DFT results

We ran r²SCAN+rVV10 on Sr3AsN (1 2 1) in Pnma (outermost layer Sr (out of 4 Sr), subsurface 3 Sr (out of 4 Sr) and Sr, from the bulk band edges) and found that its electron affinity is 0.74 eV.
We ran r²SCAN with HSE06 band edges on Mg on Y's site in Y4Hf3O12 in P-1 (site 2i at 0.11 0.13 0.4) and found that its unpaired electrons (charge +1) is 0.00, its unpaired electrons (charge 0) is 1 and its unpaired electrons (charge -1) is 0.00.
We ran r²SCAN with HSE06 band edges on a vacant Si site (Va_{Si}) in Sr2SiS4 in P2_1/m (at the defect's most favorable μ limit) (remark: further charges may be stable; By its imaginary polar vibration the perfect crystal would distort at 0 K, and these numbers are for the undistorted form) and found that its formation energy with Fermi level at valence band top (charge -4) is 9.73 eV.
We ran DFT-HSE06 on Ta on Zr's site next to Y on Zr's site in monoclinic ZrO2 in P21/c and found that its net spin moment (charge +1) is 1 μB, its net spin moment (charge 0) is 0 μB and its net spin moment (charge -1) is 1 μB.
When interstitial O in Sr2Sc2(B2O5)(BO3)2 in P-1 is calculated with r²SCAN with HSE06 band edges (remark: further charges may be stable), the unpaired electrons (charge 0) is 0.00, the unpaired electrons (charge -1) is 1 and the unpaired electrons (charge -2) is 0.00.
We ran r²SCAN with HSE06 band edges on substitutional Li on the Sr site (Li_{Sr}) in Cu2SrGeS4 in P3_221 (at the defect's most favorable μ limit) and found that its formation energy with Fermi level in mid gap is 0.66 eV.
We ran DFT-r2SCAN on Nb3B3C (0 1 0) in Cmcm (outermost layer Nb, subsurface B and, on the other side, outermost layer NbC, subsurface NbC) and found that its mean surface energy is 2.32 J/m² and its mean tensile surface stress averaged over directions is 4.0 N/m.
When the (0 0 1) face of umangite (Cu3Se2) (outermost layer Se, subsurface Cu) is calculated with DFT-r2SCAN, the outer atoms move out from slab middle (Se) is 0.11 Å.
We ran PBE0 on Mg on Sc's site next to a vacancy of Sc in cubic Sc2O3 in Ia-3 (remark: the host may rearrange around v_Sc(+1)) and found that its binding energy (positive if they attract) (Mg_Sc(-1) + v_Sc(+1) → Mg_Sc–v_Sc(0)) is 0.82 eV.
When the (1 0 0) face of copper mercury aluminum telluride CuHg2AlTe4 in Pmn2_1 (outermost layer CuAlTe2, subsurface Hg2Te2, from the bulk band edges) is calculated with DFT-HSE06, the electron affinity is 4.16 eV.
We ran r²SCAN with HSE06 band edges on substitutional N on the O site (N_{O}) in calcium monoaluminate in P2_1/c (Wyck. 4e, frac. coords [0.21, 0.07, 0.04]) and found that its transition level above valence band (0/-1) is 3.05 eV and its transition level below conduction band (0/-1) is 3.21 eV.
We ran DFT-HSE06 on a complex of substitutional O on the C site and substitutional Sc on the Si site (O_{C}–Sc_{Si}) in 4H-carborundum (remark: shallow levels aren't counted) and found that its highest stable charge is 1 e and its lowest stable charge is -1 e.